Simulation summary

Ag2HgCl2Br2 (space group C2) by mTASK → calculated E_g 2.4 eV